Computed values

r2SCAN+D3(BJ) gives Se4 Te1 Zr1 [#12] an energy of formation of -0.77 eV per atom.

r2SCAN+D3(BJ) predicts that Pd3 S2 Se3 Te1 [#156] has an energy of formation of -0.30 eV per atom.

r2SCAN gives Br1 Cl2 Cs1 [#166] an energy of formation of -1.32 eV per atom.

SevenNet-0+D3(BJ) (machine-learned potential) gives LaLuO<sub>3</sub> (lanthanum lutetium oxide) [#194] an energy of formation of -3.66 eV per atom.

HSE06 predicts that HfZr2TiN4 [Cmmm] has an energy of formation of -1.78 eV per atom.

PBEsol predicts that MoCoAl2 [P4/mmm] (remark: not the ground state; doubtful) has an energy of formation of -0.21 eV per atom.

LDA gives SrTiN<sub>2</sub> (strontium titanium nitride) [#166] (remark: doubtful: it includes the strain energy of another functional's geometry) an energy of formation of -1.53 eV per atom.

r2SCAN+D3(BJ)+SOC predicts that the Y-Zn-Cu compound Y<sub>3</sub>ZnCu<sub>2</sub> [#123] has an energy of formation of -0.28 eV per atom.